Calculated properties

According to r²SCAN, Pb<sub>4</sub>SnSeTe<sub>4</sub> in R3m (remark: doubtful: it includes the strain energy of another functional's geometry) has a ΔE<sub>f</sub> of -0.49 eV/atom.
At the GGA-PBEsol level, SnHfO<sub>4</sub> in P-42<sub>1</sub>m (uniaxial ε_[110] = +3%, ε<sub>⊥</sub> = 0) shows a computed lowest direct bandgap of 2.295 eV.
At the GGA-PBE level, Cs2AgAlF6 in Fm-3m shows a shear modulus (VRH average) of 9.52 GPa, a Young's modulus E in the Hill approximation of 26.49 GPa, an elastic stiffness coefficient c<sub>11</sub> of 47.45 GPa, an elastic stiffness coefficient c<sub>12</sub> of 36.90 GPa and an elastic stiffness coefficient c<sub>44</sub> of 14.13 GPa.
At the GGA-PBE level, B3 zinc oxide shows a bulk modulus B<sub>0</sub> of 130 GPa. In experiments on ZnO (zincite, P63mc), the bulk modulus is 142.6 GPa (single crystal, 298 K, adiabatic, constant electric field).
At the LDA level, HfTiAg in I4mm (+1% equibiaxial strain in (100), other strain components zero) shows a DOS within ~0.2 eV of E<sub>F</sub> of 0.537 states/eV per atom and a ⟨v<sub>F</sub>⟩ of 3.901 10⁵ m/s.
At the GGA-PBE level, K<sub>2</sub>CuAs in Cmcm (P = 1.5 GPa) shows a cell parameter a of 9.926 Å, a length of lattice vector b of 7.526 Å, a lattice parameter c of 5.795 Å, a crystallographic density D<sub>x</sub> of 3.324 g/cm3, an average nearest-neighbor distance of 2.851 Å and a minimum first-shell coordination distance d<sub>min</sub> of Cu of 2.345 Å.
At the GGA-PBEsol level, ordered Na<sub>0.5</sub>Li<sub>0.5</sub>CoO<sub>2</sub> in Pmm2 (under uniaxial strain of -0.8% in the [001] direction) shows a strain-induced change in total energy of 0.189 meV atom⁻¹ and an axial stress under uniaxial loading (tensile positive) of -0.359 GPa.
According to PBE+U, GdAu<sub>9</sub>Si<sub>2</sub> in I4<sub>1</sub>/amd has a cell parameter a of 11.21 Å and a lattice parameter c of 7.230 Å.